MnNiRhPt (space group Pmmm) | DFT-r2SCAN | electronic density of states N(EF) with SO coupling 0.75 per eV per atom | cohesive energy including spin-orbit coupling 4.88 eV/atom
HfNb2 (space group Fd-3m) | DFT-r2SCAN | electronic density of states N(EF) with SO coupling 1.94 per eV per atom | cohesive energy including spin-orbit coupling 6.19 eV/atom
SrCaAuGa (space group Amm2) | DFT-r2SCAN | electronic density of states N(EF) with SO coupling 0.71 per eV per atom
K4Np3HfS8 (space group R-3m) | r2SCAN+rVV10 | electronic density of states N(EF) with SO coupling 0.17 per eV per atom
ZrNb3Sn2C2 (space group P3m1) | DFT-r2SCAN | electronic density of states N(EF) with SO coupling 0.51 per eV per atom
YNi2Sn2 (space group I4/mmm) | DFT-r2SCAN | electronic density of states N(EF) with SO coupling 0.63 per eV per atom
YHfSi (space group P4/nmm) | DFT-r2SCAN | electronic density of states N(EF) with SO coupling 0.61 per eV per atom | cohesive energy including spin-orbit coupling 5.59 eV/atom
Sr2PtZn3Sn4 (space group P-4m2) | DFT-r2SCAN | electronic density of states N(EF) with SO coupling 0.34 per eV per atom
SrPd5Au7 (space group Imm2) | DFT-r2SCAN | electronic density of states N(EF) with SO coupling 0.43 per eV per atom
UMoC2 (space group Pnma) | DFT-r2SCAN | electronic density of states N(EF) with SO coupling 0.76 per eV per atom
Sc5MgBi3 (space group P63/mcm) | DFT-r2SCAN | electronic density of states N(EF) with SO coupling 0.67 per eV per atom
SrCa2YTe4 (space group P2/m) | r2SCAN+rVV10 | electronic density of states N(EF) with SO coupling 0.29 per eV per atom